First-principles data

compound, system, method, remark, "Zr 3d5/2 core-level binding energy (CLBE, from the surface's pre-adsorption vacuum level, aligned to one measured peak) [eV]"
surface-hydroxylated m-ZrO₂(1̄11) (4.5 OH_br/nm²), "surface Zr atom (bonded to 6 O, and to O of the adsorbate; 1.3 Å below the adsorbate-free surface's top heavy atom) beside intact adsorbed MeSO3H, surface concentration Γ = 0.75 nm⁻²", HSE06 ΔSCF on r2SCAN+rVV10 geometries, "its lab check passed, but had no case like this; its calibration, in a metal, may not carry over; at best metastable, as a reacted form is lower; a bond of the surface opens; less sure for a transition metal in a compound", 186.54